Computed values

triclinic ordered Hf0.5Zr0.5Br1.5Cl2.5 in #1 | DFT-r2SCAN (remark: doubtful: it includes the strain energy of another functional's geometry) | ΔE_mix vs. P2 HfZrCl8 and P2 HfZrBr8: 1.548 meV per atom
triclinic ordered Hf0.5Zr0.5Br3.5Cl0.5 in #1 | optB88-vdW | ΔE_mix vs. P2 HfZrCl8 and P2 HfZrBr8: 1.080 meV per atom
HfZrBr6Cl2 in P1 | PBE0 (remark: doubtful: it includes the strain energy of another functional's geometry) | ΔE_mix vs. P2 HfZrCl8 and P2 HfZrBr8: 0.124 meV per atom